We ran PET-OMat-S (machine-learned potential) on a (10-10) slab of CoPdSb2 (P-3m1) (17.1 Å film) and found that its surface formation energy is 0.77 J/m^2.